Calculated properties

| formula | space group | method | remark | N(E) within ~0.2 eV of E_F [states/eV per atom] | ⟨v_F⟩ [10⁵ m/s] | electron spin polarization in an energy window around E_F [%] |
|---|---|---|---|---|---|---|
| AuFeOS | R3m | rev-vdW-DF2 | doubtful: the average over energy may be far from the value at the Fermi level itself, and can even change the other way | 0.416 | 2.885 | -26.10 |